First-principles data

[r2SCAN+D3(BJ)] C20H14N2O8 (P-1): lowest optical phonon at the zone centre (negative if imaginary) = 42.34 cm⁻¹
[MACE-MPA-0 (machine-learned potential)] Hg2S2Te3Zn3 (#160): lowest optical phonon at the zone centre (negative if imaginary) = 19.76 cm⁻¹
[GGA-PBEsol] RuPt3Al4 (P4/mmm): lowest optical phonon at the zone centre (negative if imaginary) = -28.45 cm⁻¹
[GGA-PBEsol] hcp In: lowest optical phonon at the zone centre (negative if imaginary) = 40.23 cm⁻¹
[PET-OMat-S (machine-learned potential)] FeMn2Ni2Pt (#156): lowest optical phonon at the zone centre (negative if imaginary) = 100.0 cm⁻¹
[MACE-MPA-0 (machine-learned potential)] IrPdPtSi3 (#99) (remark: doubtful: it relaxed to a cell whose proportions differ from the given one's by over 8%): lowest optical phonon at the zone centre (negative if imaginary) = -52.68 cm⁻¹
[PET-OMat-S (machine-learned potential)] Cr3IrN (#221): lowest optical phonon at the zone centre (negative if imaginary) = -87.50 cm⁻¹
[HSEsol] Co4Ge3Hf (#139) (remark: doubtful: it relaxed to a cell whose proportions differ from the given one's by over 8%): lowest optical phonon at the zone centre (negative if imaginary) = 94.89 cm⁻¹
[r²SCAN] Hg2SeTe5Zn4 (#156): lowest optical phonon at the zone centre (negative if imaginary) = 13.53 cm⁻¹
[GGA-PBEsol] B2MgMn2 (#139): lowest optical phonon at the zone centre (negative if imaginary) = 248.2 cm⁻¹
[PET-OMat-S (machine-learned potential)] HfPd2In (P4/mmm), +1.5% uniaxial strain along [100]: lowest optical phonon at the zone centre (negative if imaginary) = 78.04 cm⁻¹
[MACE-MPA-0 (machine-learned potential)] B2O6SnTi (#148): lowest optical phonon at the zone centre (negative if imaginary) = -59.79 cm⁻¹